First-principles data

With PBEsol, we obtain for a 2D form of MoTe₂ (in-plane εxx = εyy = -0.5%) an average nearest-neighbor distance of 2.697 Å, a z_max − z_min of the atomic positions of 3.619 Å, a minimum distance from Te to its nearest neighbors of 2.697 Å and a maximum distance from Te to its first-shell neighbors of 2.697 Å.
With PBE, we obtain for NbTa₃O₁₀ (Pm) ([100], [010] shear strain component = +3%) an average nearest-neighbor distance of 1.900 Å, a minimum distance from O to its nearest neighbors of 1.797 Å and a maximum distance from O to its first-shell neighbors of 2.238 Å.
With PBEsol, we obtain for rutile SnO2 (P42/mnm) (+2.4% shear strain between [100] and [001]) an average nearest-neighbor distance of 2.064 Å, a minimum distance from O to its nearest neighbors of 2.064 Å and a maximum distance from O to its first-shell neighbors of 2.083 Å.
With r2SCAN, we obtain for a 2D form of Zr₂S₃Se an average nearest-neighbor distance of 2.586 Å, a z_max − z_min of the atomic positions of 3.038 Å, an a-axis lattice constant of 3.720 Å, a lattice constant b of 6.441 Å and a ⟨d⟩ from the Zr site to its 6 NNs of 2.602 Å.
With PBEsol, we obtain for Zn₄GeSiO₈ (I4̄) ([001], [100] shear strain component = +2.4%) an average nearest-neighbor distance of 1.777 Å, a minimum distance from Zn to its nearest neighbors of 1.951 Å and a maximum distance from Zn to its first-shell neighbors of 1.981 Å.
With LDA, we obtain for a 2D form of MoWSe₄ (in-plane εxx = εyy = +3%) an average nearest-neighbor distance of 2.527 Å, a z_max − z_min of the atomic positions of 3.259 Å, a minimum distance from W to its nearest neighbors of 2.525 Å and a maximum distance from W to its first-shell neighbors of 2.531 Å.
Calculations on a 2D form of AlN (+1.6% uniaxial strain along the shortest lattice vector, other dimensions fixed) with PBEsol yield an average nearest-neighbor distance of 1.811 Å, a z_max − z_min of the atomic positions of 0.000 Å, a minimum distance from N to its nearest neighbors of 1.811 Å and a maximum distance from N to its first-shell neighbors of 1.815 Å.
With rVV10, we obtain for ReAsBr (P-6m2) (on the lattice of RePBr) an average nearest-neighbor distance of 2.609 Å and a ⟨d⟩ from the As site to its 3 NNs of 2.541 Å.